First-principles data

According to r²SCAN ΔSCF on r²SCAN+rVV10 geometries, an O atom (in ClMoO2; bonded to Mo; one of 2 alike) of the adsorbed product of the step S-H* + MoO2Cl2 → S-MoO2Cl* + HCl on Ge(100)(2×1) with 0.5 ML SH and 0.5 ML H paired on each dimer, with SH confined to one side of the row (coverage = 0.78/nm2) (remark: its lab check passed, but had no case like this; the product may have lower forms; less sure, as electrons probably drifted into a level that the hole pulls down) has an O 1s core ionization energy (relative to the vacuum level of the surface with no adsorbate, calibrated using one experimental peak) of 535.55 eV. According to r²SCAN ΔSCF on r²SCAN+rVV10 geometries, an O atom (in C5H7O2; bonded to C, and to Y of the surface; accepting an H bond from O) of reacted acetylacetone (enol) (split into C5H7O2 (on Y) and H (on O)) on OH-terminated bixbyite Y2O3(111) with a bridging OH density of 3.1 nm⁻² (coverage = 0.52/nm2) (remark: its lab check passed, but had no case like this; other products may be lower) has an O 1s core ionization energy (relative to the vacuum level of the surface with no adsorbate, calibrated using one experimental peak) of 535.73 eV, a ΔBE(O 1s) vs. the substrate peak of 2.84 eV, an initial-state O 1s chemical shift referenced to the substrate signal of 1.98 eV and a screening component of the substrate-referenced oxygen 1s binding-energy shift of 0.86 eV. According to r²SCAN ΔSCF on r²SCAN+rVV10 geometries, an O atom (in C12H9Co2O6; bonded to C; O-C 1.14 Å; one of 2 alike) of reacted dicobalt hexacarbonyl tert-butylacetylene (split into C12H9Co2O6 (on O and Ru) and H (on Ru)) on Ru(0001) slab with an ordered (2×2) overlayer of O adatoms in threefold hcp positions (¼ monolayer) (coverage = 0.57/nm2) (remark: its lab check passed, but had no case like this; other products may be lower) has an EB(O 1s) (EF = 0, calibrated to one experimental line) of 532.54 eV. At the PBEsol ΔSCF on r²SCAN+rVV10 geometries level, a surface O atom (bonded to 2 Hf, and to B of the adsorbate; 0.2 Å below the adsorbate-free surface's top heavy atom) beside reacted B2H6 (rearranged) on fluorine-terminated m-HfO2(001) with a bridging F density of 7.6 nm⁻² (coverage = 0.95/nm2) (remark: its lab check passed, but had no case like this; one of several forms of this termination; the surface is metastable, as it has a lower form; other products may be lower) shows an O 1s core ionization energy (relative to the vacuum level of the surface with no adsorbate, calibrated using one experimental peak) of 537.10 eV and a ΔBE(O 1s) vs. the substrate peak of 0.58 eV. According to PBEsol ΔSCF on r²SCAN+rVV10 geometries, a surface O atom (bonded to H and Ga, and to Ga of the adsorbate; 0.3 Å below the adsorbate-free surface's top heavy atom) beside the adsorbed product of the step O-H* + GaEt3 → O-GaEt2* + C2H6 on hydroxylated (010) face of beta-Ga2O3 bearing 5.8 terminal and 5.8 bridging OH groups per square nanometer (coverage = 0.73/nm2) (remark: its lab check passed, but had no case like this; the product may have lower forms) has an O 1s core ionization energy (relative to the vacuum level of the surface with no adsorbate, calibrated using one experimental peak) of 537.32 eV and a ΔBE(O 1s) vs. the substrate peak of 1.55 eV. According to r²SCAN ΔSCF on r²SCAN+rVV10 geometries, an O atom (in ClMoO2; bonded to Mo, and to Zn of the surface) of reacted MoO2Cl2 (split into ClMoO2 (on O and Zn) and Cl (on Zn)) on pristine wurtzite ZnO(10-10) (coverage = 0.75/nm2) (remark: its lab check passed, but had no case like this; other products may be lower) has an O 1s core ionization energy (relative to the vacuum level of the surface with no adsorbate, calibrated using one experimental peak) of 535.55 eV, a ΔBE(O 1s) vs. the substrate peak of 0.08 eV, an initial-state O 1s chemical shift referenced to the substrate signal of 0.15 eV and a screening component of the substrate-referenced oxygen 1s binding-energy shift of -0.07 eV. According to PBEsol ΔSCF on r²SCAN+rVV10 geometries, a surface O atom (bonded to 3 Ti, and to Si of the adsorbate; 0.3 Å below the adsorbate-free surface's top heavy atom) beside intact adsorbed SiF4 on clean (101) face of TiO2 in the anatase structure (coverage = 0.86/nm2) (remark: its lab check passed, but had no case like this; at best metastable, as a reacted form is lower) has an O 1s core ionization energy (relative to the vacuum level of the surface with no adsorbate, calibrated using one experimental peak) of 537.12 eV and a ΔBE(O 1s) vs. the substrate peak of 1.45 eV. According to r²SCAN ΔSCF on r²SCAN+rVV10 geometries, a surface O atom (bonded to 2 H and Al; donating 2 H bonds to O; level with the adsorbate-free surface's top heavy atom) beside reacted H2S (split into SH (on Al) and H (on O)) on hydroxylated α-Al2O3(1-102), with 4.1 terminal OH and 4.1 bridging OH per nm² (coverage 0.82 per nm²) (remark: its lab check passed, but had no case like this; other products may be lower) has an O 1s core ionization energy (relative to the vacuum level of the surface with no adsorbate, calibrated using one experimental peak) of 538.04 eV, a ΔBE(O 1s) vs. the substrate peak of 2.22 eV, an initial-state O 1s chemical shift referenced to the substrate signal of 1.26 eV and a screening component of the substrate-referenced oxygen 1s binding-energy shift of 0.96 eV.